First-principles data

r2SCAN run on Ir2AlO6(110) surface in C2/m finished: surface formation energy = 2.1 J m-2
r2SCAN run on ZrAgYF8(100) surface in C2/c finished: surface formation energy = 0.5 J m-2
r2SCAN run on Ag2Al2TeS3 in C2 finished: mean atomic volume = 23 Å3/atom
r²SCAN+rVV10 run on Zr5Te6 in P-3m1 finished: total magnetic moment per atom = 0.0 Bohr magnetons per atom
r2SCAN run on AlGaNa2S4 in I-42m finished: total magnetic moment per atom = 0.0 Bohr magnetons per atom
r²SCAN+rVV10 run on Bi3O2Se3(001) surface in I4/mmm finished: ionization energy = 5.1 eV
r2SCAN run on Co3Mn2As in P63/mmc finished: mean atomic volume = 13 Å3/atom
r²SCAN+rVV10 run on InSbSe3 in P21/m finished: computed E_g = 0.1 eV [experimental value: InSbSe3 (α, orthorhombic): band gap 1.1 eV]
r2SCAN run on Ga2AgLiO4(01-12) surface in P-3m1 finished: ionization energy = 5.4 eV
r2SCAN run on ThYO3I in P4/nmm finished: total magnetic moment per atom = 0.0 Bohr magnetons per atom
r²SCAN+U run on V4CrFe3O16 in C2 finished: density ρ = 3.90 g cm⁻³, decomposition energy ΔE_d (compound minus competing phases) = 13 meV/atom
HSE06 run on Rh4ZnO8 in Imm2 finished: formation energy = -0.9 eV/atom
r2SCAN run on InSc2Cu3O6 in P63/mcm finished: mean atomic volume = 13 Å3/atom
r²SCAN+U run on Ti3ScO8 in P-1 finished: mean atomic volume = 12 Å3/atom
HSE06 run on SrZrP2O8 in P-1 finished: computed E_g = 6.1 eV
r2SCAN run on Ca3P2 in C2/m finished: total magnetic moment per atom = 0.0 Bohr magnetons per atom
r2SCAN run on AlKTe2 in I4/mcm finished: total magnetic moment per atom = 0.0 Bohr magnetons per atom
r²SCAN+U run on GaFe3La2Ba4O12F2 in Pmma (remark: the magnetic order is undecided) finished: total magnetic moment per atom = 0.0 Bohr magnetons per atom
r2SCAN run on K3(SH)2(SeH) in P-1 finished: mean atomic volume = 24 Å3/atom
r2SCAN run on La2NSeF in P21/m, (10-1) surface finished: surface formation energy = 0.7 J m-2
r2SCAN run on ZrRhGe2 in Pbam finished: density ρ = 8.56 g cm⁻³, decomposition energy ΔE_d (compound minus competing phases) = 8 meV/atom, E_coh = 5.47 eV/atom, density of states at the Fermi energy = 0.59 per eV per atom
r2SCAN run on Ta5GaSi3 in Pnma finished: bulk modulus K = 208 GPa
r2SCAN run on Ti7V2Os8Si2 in I4/mmm finished: formation energy = -0.7 eV/atom
r2SCAN run on Ir9LaRb10O30 in R-3m finished: mean atomic volume = 17 Å3/atom